First-principles data

The point defect Rh_Si in β-SiC (3C polytype, charge -1, spin 1, about Cs symmetry, nucleus: C with 4 Si at 1.87 to 1.89 Å, 4.78 Å from the atom with the most spin, mean of 4 alike) was studied in r2SCAN on HSE06 geometries (remark: the ground state is unsure; in a test radical the isotropic part was over 25% off the all-electron value), where its carbon-13 contact hyperfine coupling equals 13.8 MHz and its ¹³C anisotropic hyperfine parameter b (A∥ = a + 2b) equals 0.84 MHz.